Computed values

formula & symmetry & case & method & density of states within about 0.4 eV of the Fermi level [states/eV per atom] \\
\hline
Ba1 Ru1 Y3 & P6_3/mmc & - & HSE06 & 0.822 \\
Al3 Ta4 & P6/mmm & neutral tantalum vacancy (15-fold site), 28-atom cell & r2SCAN & 0.648 \\
Ga2 Ni1 Rh1 Sr1 & I-4m2 & neutral carbon interstitial, 25-atom cell & HSE06 & 0.327 \\
Mo1 Ni2 Si3 & R3m & antimony replacing silicon (site 2 of 3), 1 in 12 & optB88-vdW & 0.517 \\
BaCaPtAl & R3m & Au substituting for Pt, 25% Au & MS-B86bl & 0.892 \\
Al4 Cu1 Ru3 & P4/mmm & neutral ruthenium vacancy (site 3 of 3), 32-atom cell & r2SCAN+D3(BJ)-ATM & 0.338 \\
L11 PtCu & - & titanium replacing copper, 1 in 16 & SOGGA & 0.502 \\
Nb2VMo5 & I4/mmm & Ta substituting for Nb, 25% Ta & r2SCAN & 0.608 \\